DFT results

| crystal | space group | measured | method | result |
|---|---|---|---|---|
| NiPSe$_3$ | C2/m, monoclinic | - | r²SCAN+rVV10 shifted to the HSE06 gap | refractive index at 589 nm normal to the ab plane 2.74; refractive index along the b axis at 589 nm 3.67; refractive index for 589 nm light polarised parallel to the a-axis 3.78 |
| Li$_8$CrS$_6$ | P6$_3$cm, hexagonal | - | r²SCAN shifted to the HSE06 gap | n(E ⊥ c) at 589 nm 2.36; refractive index along the c axis at 589 nm 2.24 |
| CaMn2(P2O7)2 | P1 | - | r²SCAN+U shifted to the HSE06 gap | RI (λ = 589 nm, close to the ac-plane normal) 1.64; RI at 589 nm (29° from the c axis) 1.81; refractive index at 589 nm in a direction 43° from the a axis 1.95 |
| SbSeS$_5$ | P1, triclinic | - | r²SCAN+rVV10 shifted to the HSE06 gap | refractive index at 589 nm in a direction 40° from the b axis 2.60; RI at 589 nm (16° from the c axis) 2.79; refractive index at 589 nm in a direction 49° from the a axis 2.91 |
| MnO$_2$ | R$\bar{3}$m, rhombohedral | MnO2 (phase not stated): refractive index 2.25 (at 589 nm); MnO2 (pyrolusite, P42/mnm): refractive index 2.4 (at 589 nm) | r²SCAN+U+rVV10 shifted to the HSE06 gap | n(E ⊥ c) at 589 nm 2.80; refractive index along the c axis at 589 nm 2.22 |
| C$_{12}$H$_4$F$_6$ | C2/c, monoclinic | - | r²SCAN+rVV10 shifted to the HSE06 gap | refractive index at 589 nm in a direction 54° from the a axis 1.57; refractive index along the b axis at 589 nm 1.82; RI at 589 nm (33° from the c axis) 2.01 |
| ZrI$_2$ | Pmn2$_1$, orthorhombic | - | r²SCAN+rVV10 shifted to the HSE06 gap | refractive index for 589 nm light polarised parallel to the a-axis 2.68; refractive index along the b axis at 589 nm 3.59; refractive index along the c axis at 589 nm 2.81 |
| C$_6$H$_{12}$N$_2$O$_5$S | P$\bar{1}$, triclinic | - | r²SCAN+rVV10 shifted to the HSE06 gap | refractive index at 589 nm in a direction 33° from the b axis 1.55; refractive index at 589 nm in a direction 33° from the a axis 1.76; RI at 589 nm (5° from the c axis) 1.78 |